Simulation summary

* monoclinic ZrO2 (space group P21/c), C on O's site next to Sc on Zr's site, charge +1, spin 1, on the O site with 3 Zr at a mean 2.09 Å, about C1 symmetry, nucleus: Sc with 6 O at 2.03 to 2.22 Å and 1 C at 2.37 Å, part of the defect, 2.37 Å from the atom with the most spin: r2SCAN on HSE06 geometries spin density integrated over the atom's Voronoi cell 0.080 electrons
* C out-diffusion at the Al/Ru-terminated RuAl(110) surface, carbon at 1.3 atoms per nm², moving from its lowest energy minimum at depths of 2.15 to 4.3 Å to its lowest at depths up to 2.15 Å: rev-vdW-DF2 (remark: not checked against measurements) E$_{a}$ (overall, without ZPE) 1.34 eV, ZPE(TS) − ZPE(IS) -0.03 eV, pre-exponential factor at 300 °C 9.7e+12 s⁻¹